* SnGe3 [C2]: DFT (LDA) calculated band gap 0.00 eV
* Zr4Co7Ge6 [Im-3m], Pb substituting for Ge, 1 in 12: v2-sregTM density of states within about 0.4 eV of the Fermi level 0.591 states/eV per atom
* YScAs [P4/nmm], (101) surface, 7.2 Å film: DFT (r2SCAN) work function 2.41 eV
* MnAlB [C2/m], (010)-oriented surface, 5.8 Å thick: r2SCAN+rVV10 (remark: doubtful: it includes the strain energy of another functional's geometry) surface energy 2.32 J/m2
* NaAlSnPbO6 [R3]: hybrid DFT (HSE06) electron effective mass 0.28 m_e
* V3Cr5 [P4/mmm], (110) surface, 4.0 Å film: DFT (r2SCAN) work function 4.75 eV
* Zn2SiO4 [I-42d], Pb substituting for Zn, 1 in 8: hybrid DFT (HSE06) substitution energy 2.02 eV
* BeHgZnTe$_3$ [Imm2], (010)-oriented surface, 6.4 Å thick: DFT (r2SCAN) surface energy 0.29 J/m2
* Ga$_2$B$_4$As$_3$Sb$_3$ [P3m1], neutral As-site vacancy (next to 1 B), 36-atom simulation cell: DFT (PBEsol) (remark: doubtful) net spin moment of the cell 1 μB
* Ni6Zn2C [Fm-3m], Al substituting for Zn, 1 in 8: WC density of states within about 0.4 eV of the Fermi level 0.387 states/eV per atom
* Sc3N2 [P-3m1]: v2-sregTM density of states within about 0.4 eV of the Fermi level 0.362 states/eV per atom
* Ti$_3$Ru [Fm$\bar{3}$m]: PBEsol+DMFT largest lasting moment of a d shell in the paramagnet 0.706 μB, largest instantaneous moment of a d shell 1.778 μB, mass enhancement of the quasiparticles 1.406
* In$_2$Ga$_3$Al$_3$Sb$_8$ [P1], neutral In on the Al site (site 2 of 3), 32-atom simulation cell, with respect to the elemental phases: optB88-vdW (remark: doubtful: it includes the strain energy of another functional's geometry) formation energy 0.49 eV
* YPtPdIn [P-3m1], neutral Y-on-In antisite (next to 6 Pd), 32-atom cell: MGGAC density of states within about 0.4 eV of the Fermi level 0.501 states/eV per atom
* SrCoSeO$_6$ [P312]: DFT (r2SCAN) lattice constant a 4.847 Å, lattice constant c 5.440 Å
* La3Ga3Al [P-1]: DFT (PBEsol) density of states within about 0.4 eV of the Fermi level 0.636 states/eV per atom